First-principles data

crystal; symmetry; case; theory; remark; result
hexagonal AlNiPdHf; P63mc; -; r2SCAN+rVV10; -; density of electronic states g(E) within roughly 0.2 eV on either side of the Fermi level 0.551 states/eV per atom
Cu7Si; Immm; -; DFT-r2SCAN; -; computed energy gap 0.00 eV
PdCo2RhO6; R3; -; DFT-r2SCAN; -; total magnetic moment per atom 0.30 μ_B/atom
Zr2PtPdGa2; P-6m2; (11-20) surface, 8.9 Å film; optPBE-vdW; doubtful: it includes the strain energy of another functional's geometry; surface energy per unit area 1.75 J/m^2
cubic InPd; Pm-3m; Cr substitutional on Pd, 1 in every 16 substituted; DFT (LDA); -; "density of electronic states g(E) within roughly 0.4 eV on either side of the Fermi level 0.406 states/eV per atom; degree of spin polarisation around EF -7.31 %; highest spin magnetic moment among all atomic sites 3.248 Bohr magnetons"
rhombohedral CuRh3(11-20) slab; R-3m; 5.3 Å thick layer; DFT (LDA); doubtful: it includes the strain energy of another functional's geometry; surface energy per unit area 3.08 J/m^2
In3Ga5As8; Fmm2; Sn substituting for As (next to 4 Ga), 1 in 16; r2SCAN+D3(BJ)-ATM+SOC; doubtful: it includes the strain energy of another functional's geometry; substitution energy E_sub 1.59 eV
tetragonal ThCs2BrI5; I4mm; Rb substitutional on Cs, 1 in every 8 substituted; DFT-HSE06; -; substitution energy E_sub 0.29 eV
monoclinic ZnCd3S2Te2; Pm; -; DFT-PBEsol; -; "computed largest spacing between adjacent energy levels near the Fermi level 0.484 eV; computed E_gap (HOMO-LUMO) 0.484 eV"
monoclinic AlInTe3(001) slab; P21/c; 11.1 Å thick layer; HSE03; -; computed direct gap Eg,dir 1.438 eV
Mg2ZnCdS4; Cm; -; PBEsol+D3(BJ); -; electron band mass 0.20 mₑ
Y5Zn2Bi; I4/mcm; neutral Zn-on-Y antisite (14-fold site), 32-atom cell, from the pure elements; DFT-r2SCAN; -; ΔEf 0.39 eV
hexagonal BiAg6Mg; P-6m2; neutral Bi-on-Ag antisite (site 2 of 2), 24 atoms per supercell, pure elements as reference; TPSS; doubtful: it includes the strain energy of another functional's geometry; ΔEf 0.38 eV
tetragonal Zn4CaSi3; P4/mmm; neutral Ca vacancy defect, 32 atoms per supercell, pure elements as reference; r2SCAN+rVV10; -; ΔEf 2.66 eV
rhombohedral Al3GaP2As2; R3m; neutral Cu interstitial defect, 32 atoms per supercell, pure elements as reference; DFT-r2SCAN; -; ΔEf 2.23 eV
monoclinic HgSbTeI(010) slab; Cm; 8.5 Å thick layer; DFT (LDA); doubtful: it includes the strain energy of another functional's geometry; surface energy per unit area 0.39 J/m^2
Heusler Co2MnGa; Fm-3m; Lu substituting for Mn, 1 in 8; PBEsol+DMFT; -; "largest paramagnetic-state d-shell local moment at long times 3.332 Bohr magnetons; largest instantaneous d-shell magnetic moment 3.539 Bohr magnetons"
cubic In2Y6NO; Fm-3m; neutral Y vacancy defect, 40 atoms per supercell, pure elements as reference; DFT-HSE06; doubtful: it includes the strain energy of another functional's geometry; ΔEf 1.27 eV
Sr2SnO4; Cmce; Re substituting for Sn, 1 in 4; PBEsol+SOC; doubtful: the moment doesn't fit the electron count, so bands are partly filled on this k-mesh; "total spin moment per cell 2.887 Bohr magnetons; highest spin magnetic moment among all atomic sites 2.103 Bohr magnetons; max. abs. orbital moment on a single atom 0.101 Bohr magnetons"
RhBiBr6; -; neutral Rh vacancy defect in a sheet, 32 atoms/cell; r2SCAN+D3(BJ); -; "total spin moment per cell 3 Bohr magnetons; highest spin magnetic moment among all atomic sites 0.230 Bohr magnetons"
TaNbIrAl3; P63mc; -; PET-OMat-S (machine-learned potential); -; compression modulus 167 GPa
TiNbC; R3m; (11-20) surface, 7.7 Å film; WC; -; density of electronic states g(E) within roughly 0.2 eV on either side of the Fermi level 0.934 states/eV per atom
monoclinic In2TlRbICl3; Pm; -; DFT-PBEsol; doubtful; electron band mass 0.45 mₑ
orthorhombic CuLaCaTe3; Cmcm; Li substitutional on Cu, 1 in every 6 substituted; DFT-r2SCAN; -; "lattice constant a 4.372 angstrom; length of lattice vector b 14.25 angstrom; lattice constant c 11.98 angstrom; average distance from the dopant site to its 4 nearest neighbors 2.745 angstrom; change in average atomic volume 0.690 %"